Simulation summary

LDA gives anatase TiO2 with 1 La for Ti and 1 Sb for Ti in 8 formula units (lowest arrangement found, stress-free, space group P1, the ideal anatase cell's axes a ≤ b) (remark: not checked against measurements; the cell is polar, so this may be a frozen ferroelectric's response; includes local shifts around the defects) a polarization P from ionic displacements and formal charges of 11.5 μC cm⁻².

LDA gives TiO₂ in the rutile structure with Ga on 2 of the Ti sites and 1 O site left vacant in 8 formula units (lowest-energy config. found, (110) film strained to match RuO₂, s.g. P1, ideal rutile axes a ≤ b) (remark: not checked against measurements; for one orientation of the dopants; the cell is polar, so this may be a frozen ferroelectric's response; undoped rutile TiO2 comes out much too soft; includes local shifts around the defects) a polarization P from ionic displacements and formal charges of 17.9 μC cm⁻².

LDA gives a rutile-type TiO₂–SiO₂ superlattice with (101) interfaces (alternating 1 and 3 cation layers, zero stress, space group P21, axes of the ideal rutile cell) (remark: not checked against measurements; functionals disagree on how polar it is; the cell is polar, so this may be a frozen ferroelectric's response; undoped rutile TiO2 comes out much too soft) a polarization P from ionic displacements and formal charges of 8.2 μC cm⁻².

r²SCAN+rVV10 predicts that Ca-doped SrTiO₃ perovskite (4 Ca replacing Sr per 8 f.u.) (one special quasirandom structure, (001) film biaxially strained by +1%, Pm phase, pseudocubic a ≤ b) (remark: not checked against measurements; the perovskite cell's tilts and polarity may come from its cation order; for one orientation of the dopants; the cell is polar, so this may be a frozen ferroelectric's response; omits the quantum motion that keeps real SrTiO3 non-polar; includes local shifts around the defects) has a polarization P from ionic displacements and formal charges of 29.2 μC cm⁻².

r²SCAN+rVV10 predicts that (Pb, Ta) co-doped rutile TiO₂ with 1 Pb and 2 Ta on Ti sites in 8 formula units (lowest-energy config. found, stress = 0, SG Cm, ideal rutile axes, a ≤ b) (remark: not checked against measurements; the cell is polar, so this may be a frozen ferroelectric's response; undoped rutile TiO2 comes out much too soft; includes local shifts around the defects) has a polarization P from ionic displacements and formal charges of 16.5 μC cm⁻².

LDA gives Ca-alloyed RP Sr₃Ti₂O₇ (2 Sr → Ca per 2 f.u.) (lowest arrangement found, stress-free, space group Cc, the ideal Ruddlesden-Popper cell's axes a ≤ b) (remark: not checked against measurements; the cell is polar, so this may be a frozen ferroelectric's response; includes local shifts around the defects) a polarization P from ionic displacements and formal charges of 9.7 μC cm⁻².

LDA predicts that a rutile cell of 8 TiO₂ formula units with 1 Ti replaced with Al and 1 H inserted interstitially (lowest-energy config. found, fully strained (101) epi film on MoO₂, SG P1, ideal rutile a, b, c axes) (remark: not checked against measurements; for one orientation of the dopants; the cell is polar, so this may be a frozen ferroelectric's response; undoped rutile TiO2 comes out much too soft; includes local shifts around the defects) has a polarization P from ionic displacements and formal charges of 20.9 μC cm⁻².

r²SCAN+rVV10 predicts that anatase TiO₂ co-doped with 1 Sc on Ti and 1 Cl on O sites per 8 formula units (lowest in energy of the arrangements tried, cell shape and volume relaxed, space group P1, parent anatase cell axes with a ≤ b) (remark: not checked against measurements; functionals give different space groups; the cell is polar, so this may be a frozen ferroelectric's response; includes local shifts around the defects) has a polarization P from ionic displacements and formal charges of 9.1 μC cm⁻².